First-principles data

Within DFT-PBEsol, MnS2 (Pnnm) (-1.5% uniaxial strain along [100]) is found to have a first-shell S bond distance (max.) of 2.304 Å and an average strain perpendicular to the loading direction of 0.417 %.

Cd3MgS2Se2 (Cmm2) was studied in MACE-MPA-0+D3(BJ) (machine-learned potential), where its lowest zone-center optical phonon frequency (negative if imaginary) equals 37.23 cm-1.

Within DFT-PBE, InGa₂Al₃Sb₆ (#157) (remark: doubtful: the gap is so narrow that the bands may be inverted) is found to have a CBM effective mass of 0.03 m_e.

NiBi₂ (#12) was studied in DFT-PBE, where its shortest Ni–neighbor distance in the first coordination shell equals 2.628 Å and its first-shell Ni bond distance (max.) equals 2.927 Å.

Within hybrid DFT (HSE06), a sheet of C (+0.5% biaxial strain in its plane) is found to have a computed E_gap of 0.00 eV.

Within MACE-MPA-0 (machine-learned potential), Cs₄SnO₄ (#15) is found to have a lowest zone-center optical phonon frequency (negative if imaginary) of 20.77 cm-1.

Within DFT (LDA), zirconium(IV) chloride (#13) ((001)-plane biaxial strain: -2.4%) is found to have a computed minimum direct band gap of 3.350 eV.

Within r2SCAN+rVV10, Pb4Sb2S5Te2 (R-3m) is found to have an average volume per atom of 27.7 Å³/atom.

Within rev-vdW-DF2, GeBiSbTe₄ (#160) is found to have an average volume per atom of 30.9 Å³/atom.

Within DFT (LDA), CSi₂ (#164) is found to have an electronic DOS in a window of about ±0.2 eV centered on the Fermi energy of 0.218 states/eV per atom.

MgCd₃ (#221) was studied in DFT-PBEsol, where its B0 equals 57 GPa. In the lab, MgCd3 (P63/mmc) shows a bulk modulus of 40.1 GPa (Voigt average from measured stiffnesses).

tellurium (#221) was studied in PBEsol+SOC, where its computed E_gap equals 0.00 eV. Measurements on Te (P3121) find a band gap of 0.33 eV (298 K).

W₂Mo₂Ge₃Si₅ (#6) was studied in DFT-PBEsol, where its average volume per atom equals 13.9 Å³/atom.

Within DFT-PBEsol, InBiS₂ (#156) (in the AuBiS₂ lattice) is found to have a computed E_gap of 0.00 eV.

HfSSe (#156) was studied in PBE+D3(BJ) (remark: without LO-TO splitting), where its highest Γ-point phonon frequency equals 304 cm-1.

Sr2HfMnO6 (P4/mmm) (-1% uniaxial strain along [001]) was studied in DFT-PBE (remark: not the ground state), where its a-axis length equals 4.046 Å, its c equals 7.812 Å, its ρ equals 6.554 g/cc, its mean nearest-neighbour distance equals 2.108 Å, its shortest Hf–neighbor distance in the first coordination shell equals 2.023 Å and its first-shell Hf bond distance (max.) equals 2.065 Å.

Within DFT (LDA), PbHgSTe (Pmm2) is found to have a B0 of 34 GPa.

Within GW (G0W0 from PBE), InAl₂Sb₃ (#156) (+1% [11̄00] uniaxial strain) is found to have a computed E_gap of 0.89 eV.

cubic boron phosphide was studied in GW (G0W0 from LDA), where its computed E_gap equals 1.99 eV. As measured, BP (F-43m) has a band gap of 2.1 eV (indirect).

Zn₂HfSnO₆ (#146) was studied in MACE-MPA-0 (machine-learned potential), where its E_f equals -2.24 eV atom⁻¹.

Hf4Ni7Ge6 (Im-3m) (+4.5% biaxial strain in the (001) plane) was studied in SevenNet-0 (machine-learned potential), where its average volume per atom equals 15.0 Å³/atom.

Within MACE-MPA-0 (machine-learned potential), Pb2ZrNbO6 (P4/mmm) is found to have an average volume per atom of 14.4 Å³/atom.

Within PBE+D3(BJ), tungsten disulphide (#194) (biaxially strained by +3.6% in the (0001) plane, cell otherwise fixed) is found to have a CBM effective mass of 0.41 m_e.

WMoO6 (P4cc) was studied in DFT (r2SCAN), where its average volume per atom equals 13.6 Å³/atom.